{"formula": "Na3Ba2SrAsSb2", "sg": "Amm2", "xc": "PBEsol+D3(BJ)", "remark": "doubtful: it includes the strain energy of another functional's geometry", "energy of mixing from Na3Ba3AsSb2 and Na3Sr3AsSb2 in the P-62m structure [meV/atom]": 1.142}